Simulation summary

CuScHf2N4 (space group P63/mmc) was studied in hybrid DFT (HSE06), where its calculated least direct gap equals 2.34 eV and its calculated band gap with spin-orbit coupling equals 1.89 eV.